* AgBi₂NpO₈ (P1̄, triclinic): r²SCAN enthalpy of formation -1.5 eV per atom
* Rb3Cu2Cl7 (Ccce): r2SCAN+U+rVV10 per-atom electron population of the occupied Rb(4p) states 6.0, rubidium 4p band centre (filled states only, valence band top at zero) -9.04 eV, per-atom electron population of the occupied Cu(3d) states 9.4, copper 3d band centre (filled states only, valence band top at zero) -3.42 eV, per-atom electron population of the occupied Cl(3p) states 5.6, chlorine 3p band centre (filled states only, valence band top at zero) -1.84 eV
* CaCuMgF₆ (P3̄1c, trigonal): r²SCAN enthalpy of formation -3.3 eV per atom
* Sr₂Pt₄Ge₃P (P4̄m2, tetragonal): r²SCAN atomic volume 19 Å³ per atom
* Hf4IrCu (Cmmm): r²SCAN mean Bader basin volume V_Bader of Hf 16.7 Å³, mean Bader basin volume V_Bader of Ir 25.7 Å³, mean Bader basin volume V_Bader of Cu 16.9 Å³
* MnGaSe₃ (C2/m, monoclinic): r2SCAN+rVV10 EFG Vzz (Mn) 3.08 ×10²¹ V/m², EFG asymmetry parameter η at the Mn site 0.06, Mn quadrupolar coupling constant CQ (absolute value) 24.6 MHz, max. NQR freq. (Mn) 7.38 MHz, EFG Vzz (Ga) 9.61 ×10²¹ V/m², EFG asymmetry parameter η at the Ga site 0.46
* scandium orthoniobate (ScNbO₄) (I4₁/a, tetragonal): r²SCAN (remark: elastically unstable) single-crystal elastic constant C16 42.8 GPa
* Pb₃CrO₆ (Cmc2₁, orthorhombic): r2SCAN+rVV10 atomic volume 17 Å³ per atom
* ScTi₂In (Cmcm, orthorhombic): r²SCAN density 5.24 g cm⁻³
* Mn₆O₇F₅ (P1, triclinic): r2SCAN+U E_hull 54 meV atom⁻¹, density 4.68 g cm⁻³
* In₁₀GaSn₄ (I4/m, tetragonal): r²SCAN product of resistivity and electron mean free path along the least favourable axis 23.0 ×10⁻¹⁶ Ω m²
* KBa₃TaO₆ (R3̄c, rhombohedral): r2SCAN shifted to the HSE06 gap ordinary index no at 589 nm (E ⊥ c) 1.98, refractive index nc at 589 nm 1.96
* YNiRu₂C (P4/mmm, tetragonal): r²SCAN reflectance at a wavelength of 450 nm 47 %, reflectance at a wavelength of 550 nm 50 %, reflectance at a wavelength of 633 nm 51 %, reflectance at a wavelength of 650 nm 51 %
* Pt₅TlP (P4/mmm, tetragonal): r²SCAN single-crystal elastic constant C11 280 GPa, single-crystal elastic constant C12 228 GPa, single-crystal elastic constant C13 150 GPa, single-crystal elastic constant C33 301 GPa, single-crystal elastic constant C44 38.0 GPa, single-crystal elastic constant C66 123 GPa
* LiEuNiF₆ (P3̄1c, trigonal): r2SCAN+U shifted to the HSE06 gap RI (long-wavelength limit) 1.52, high-frequency dielectric constant 2.31, refractive index at a wavelength of 589 nm 1.54, long-wavelength refractive-index anisotropy 0.024, birefringence (λ = 589 nm) 0.032, V-number 28
* La₂Y₃S₄ (C2/m, monoclinic): r²SCAN single-crystal elastic constant C46 -11.5 GPa